Calculated properties

[LDA] Y8FeSb3Te2Se2 [C2/m]: mean density of states in a window of roughly ±0.4 eV centred on EF = 0.550 states/eV per atom